{"compound": "CaCu₃Cr₂Sb₂O₁₂", "space_group": "Pn3̄, No. 201", "method": "r2SCAN+U shifted to the HSE06 gap", "absorption threshold for vertical transitions at α = 10 μm⁻¹ [eV]": 4.01, "α_direct at λ = 589 nm [per μm]": 0.00, "photovoltaic efficiency limit of a 0.5 μm film from direct optical transitions [%]": 2.0}
{"compound": "YbRhF6", "space_group": "Fm-3m", "method": "r2SCAN shifted to the HSE06 gap", "absorption threshold for vertical transitions at α = 10 μm⁻¹ [eV]": 4.01, "α_direct at λ = 589 nm [per μm]": 0.00, "photovoltaic efficiency limit of a 0.5 μm film from direct optical transitions [%]": 0.0}
{"compound": "Ba2Br3Cl", "space_group": "Pn-3m", "method": "r2SCAN+rVV10 shifted to the HSE06 gap", "absorption threshold for vertical transitions at α = 10 μm⁻¹ [eV]": 6.48, "α_direct at λ = 589 nm [per μm]": 0.00, "photovoltaic efficiency limit of a 0.5 μm film from direct optical transitions [%]": 0.0}
{"compound": "Fr₂NaMoBr₆", "space_group": "Fm3̄m, No. 225", "method": "r2SCAN+U+rVV10 shifted to the HSE06 gap", "absorption threshold for vertical transitions at α = 10 μm⁻¹ [eV]": 4.11, "α_direct at λ = 589 nm [per μm]": 0.00, "photovoltaic efficiency limit of a 0.5 μm film from direct optical transitions [%]": 0.6}
{"compound": "Rb6SrCl8", "space_group": "Fm-3m", "method": "r2SCAN+rVV10 shifted to the HSE06 gap", "absorption threshold for vertical transitions at α = 10 μm⁻¹ [eV]": 7.28, "α_direct at λ = 589 nm [per μm]": 0.00, "photovoltaic efficiency limit of a 0.5 μm film from direct optical transitions [%]": 0.0}
{"compound": "Rb2NpPuO6", "space_group": "Fm-3m", "method": "r2SCAN shifted to the HSE06 gap", "absorption threshold for vertical transitions at α = 10 μm⁻¹ [eV]": 3.58, "α_direct at λ = 589 nm [per μm]": 0.00, "photovoltaic efficiency limit of a 0.5 μm film from direct optical transitions [%]": 3.8}
{"compound": "K₂ReBrCl₆", "space_group": "P1, No. 1", "method": "r2SCAN+rVV10 shifted to the HSE06 gap", "absorption threshold for vertical transitions at α = 10 μm⁻¹ [eV]": 1.27, "photovoltaic efficiency limit of a 0.5 μm film from direct optical transitions [%]": 24.2}
{"compound": "Ba₂RuH₆", "space_group": "Fm3̄m, No. 225", "method": "r2SCAN shifted to the HSE06 gap", "absorption threshold for vertical transitions at α = 10 μm⁻¹ [eV]": 4.76, "α_direct at λ = 589 nm [per μm]": 0.00, "photovoltaic efficiency limit of a 0.5 μm film from direct optical transitions [%]": 0.9}